Calculated properties

Mg(OH)2(0001) [P-3m1]/WSi2(001) [I4/mmm] / r2SCAN+rVV10 (remark: an idealized interface; this method failed its lab check) / inverse areal capacitance of the interface with ions free to relax: 0.0 m²/F / ΔEOT (relaxed ions): 0.0 Å
Na(110) bonded to tetragonal zirconia-type HfO2(001) / r2SCAN+rVV10 (remark: this method failed a lab check: a work of adhesion's change between two substrates) / interfacial cleavage energy: 0.71 J/m^2 / W_ad (capped at 2γ_metal): 0.53 J/m^2 / contact angle: 0 deg